sample 10 of the contact of amorphous Ti0.50(Si,Ge)0.50 on Si0.5Ge0.5 with Ge replaced by In at plane 4, site 3 (2 Ge and 2 Si neighbours)
functional: HSE06 (VASP, unrelaxed)
segregation energy from the bulk: -0.53 eV
shift of the electron barrier: 0.696 eV

Si migration along the Si⁰–Si²⁺–O path at the Si(001)/SiO2 interface (model A, entry 38, Si–Si = 2.34 Å, ∠Si–O–Si = 143°)
functional: PET-MAD (a learned potential, repeats: 2x2x1)
formation energy relative to the atom in crystalline Si: 4.01 eV